With HSE, we obtain for oxygen-vacancy–nitrogen complex near the interface of an amorphous La2O3 film on amorphous SiO2 (within non-crystalline La2O3, 1.8 Å from interface no. 1) (remark: one site in one model; a metastable level; the passivant doesn't stay bonded at the defect; includes a wider rearrangement of the stack; an unsure charge correction; its depth differs with its charge; this method missed its lab check) a (+4/+3) charge transition level above the a-La2O3 VBM of 2.53 eV. With TASK, we obtain for V_O defect in the interface region of a-La2O3 on a-HfO2 (a-HfO2 side, 5.4 Å from interface 1, site with 3 Hf nearest neighbors) (remark: one site in one model; a metastable level in HSE06; not converged with the cell's size; a lower structure may be missing; the same calculation in HSE06 missed its lab check) a (+2/+1) charge transition level above the a-La2O3 VBM of 3.61 eV.